| formula | symmetry | system | functional | remark | result |
|---|---|---|---|---|---|
| GeSiN2O | Cm | -1.5% biaxial strain in the (001) plane | GGA-PBE | - | strain energy 5.496 meV atom⁻¹; ⟨σ∥⟩ (tension positive) -3.986 GPa |
| chromium(III) tantalate | Cmmm | -2% biaxial strain in the (001) plane | MACE-MPA-0 (machine-learned potential) | - | strain energy 11.05 meV atom⁻¹; ⟨σ∥⟩ (tension positive) -8.060 GPa |
| YPtBi | F-43m | -2% uniaxial strain along [111] | optB88-vdW | - | strain energy 3.334 meV atom⁻¹; axial stress under uniaxial loading (tensile positive) -2.169 GPa |
| YScSi2O7 | C2 | +0.5% biaxial strain in the (001) plane | PET-OMAD-S (machine-learned potential) | - | strain energy 0.368 meV atom⁻¹; ⟨σ∥⟩ (tension positive) 0.985 GPa |
| Li2NbBiO6 | R3 | -1% uniaxial strain along [0001] | MACE-MPA-0 (machine-learned potential) | - | strain energy 0.447 meV atom⁻¹; axial stress under uniaxial loading (tensile positive) -1.152 GPa |
| wurtzite GaN | P63mc | -1.5% biaxial strain in the (11-20) plane | Stillinger-Weber (force field) | - | strain energy 6.292 meV atom⁻¹; ⟨σ∥⟩ (tension positive) -5.877 GPa |
| zinc-blende gallium monoarsenide | - | -3% uniaxial strain along [001], other dimensions held | MACE-MPA-0 (machine-learned potential) | - | strain energy 6.687 meV atom⁻¹; axial stress under uniaxial loading (tensile positive) -3.091 GPa |
| CuCrTe2 | P-4m2 | +2% uniaxial strain along [100], other dimensions held | SevenNet-0 (machine-learned potential) | - | strain energy 2.170 meV atom⁻¹; axial stress under uniaxial loading (tensile positive) 1.244 GPa |
| RuPd4AlI2 | - | sheet, +3% biaxial strain in its plane | CHGNet 0.3.0 (machine-learned potential) | - | strain energy 7.900 meV atom⁻¹; average in-plane stress σ2D (+ tensile, − compressive) 1.677 N/m |
| dicesium chromium tetrachloride | I4/mmm | +2% biaxial strain in the (001) plane | SCAN | doubtful: it includes the strain energy of another functional's geometry | strain energy -3.439 meV atom⁻¹ |
| MnHfO3 | R3c | +0.75% biaxial strain in the (0001) plane | SevenNet-l3i5 (machine-learned potential) | - | strain energy 1.205 meV atom⁻¹; ⟨σ∥⟩ (tension positive) 2.089 GPa |
| Cd3HgS2Se2 | Pmm2 | +1.5% biaxial strain in the (100) plane | Stillinger-Weber (force field) | - | strain energy 4.287 meV atom⁻¹; ⟨σ∥⟩ (tension positive) 1.701 GPa |
| WMoO6 | P4cc | -0.5% biaxial strain in the (001) plane | SevenNet-0 (machine-learned potential) | - | strain energy 0.144 meV atom⁻¹; ⟨σ∥⟩ (tension positive) -0.358 GPa |
| Sb8Te3Se9 | Pm | -0.5% uniaxial strain along [010] | PET-OMat-S+D3(BJ) (machine-learned potential) | - | strain energy 0.093 meV atom⁻¹; axial stress under uniaxial loading (tensile positive) -0.227 GPa |
| SiGe | Pmma | -1.6% uniaxial strain along [001] | GGA-PBE | - | strain energy 1.824 meV atom⁻¹; axial stress under uniaxial loading (tensile positive) -1.624 GPa |
| 2H-copper(I) gallium oxide | P63/mmc | +0.5% biaxial strain in the (11-20) plane | DFT-LDA | - | strain energy 0.633 meV atom⁻¹; ⟨σ∥⟩ (tension positive) 2.139 GPa |
| MgSc6HfO12 | C2 | -1% biaxial strain in the (001) plane | SevenNet-l3i5 (machine-learned potential) | - | strain energy 1.466 meV atom⁻¹; ⟨σ∥⟩ (tension positive) -1.621 GPa |
| MgZr2O5 | Cmcm | +1.5% biaxial strain in the (001) plane | rigid-ion Morse (force field) | - | strain energy 7.470 meV atom⁻¹; ⟨σ∥⟩ (tension positive) 5.594 GPa |
| SnGe | P63mc | -1.6% uniaxial strain along [11-20] | DFT-LDA | - | strain energy 2.275 meV atom⁻¹; axial stress under uniaxial loading (tensile positive) -1.673 GPa |
| Li2Zn2PAs | R3m | +3.6% biaxial strain in the (0001) plane, other dimensions held | GGA-PBE | - | strain energy 17.57 meV atom⁻¹; ⟨σ∥⟩ (tension positive) 4.449 GPa |
| SnBiSbTe4 | - | 2D form, +3% biaxial strain in its plane | DFT-LDA | - | strain energy 13.28 meV atom⁻¹; average in-plane stress σ2D (+ tensile, − compressive) 2.905 N/m |
| HfTi3O8 | Cmmm | -0.75% uniaxial strain along [010] | GFN1-xTB (tight binding) | - | strain energy 0.443 meV atom⁻¹; axial stress under uniaxial loading (tensile positive) -1.973 GPa |
| wurtzite aluminium arsenide | P63mc | -1.5% biaxial strain in the (0001) plane | r²SCAN | - | strain energy 5.937 meV atom⁻¹; ⟨σ∥⟩ (tension positive) -2.791 GPa |
| Fe6PtNi | P4/mmm | -1.5% uniaxial strain along [100] | SevenNet-0 (machine-learned potential) | - | strain energy 0.817 meV atom⁻¹; axial stress under uniaxial loading (tensile positive) -0.653 GPa |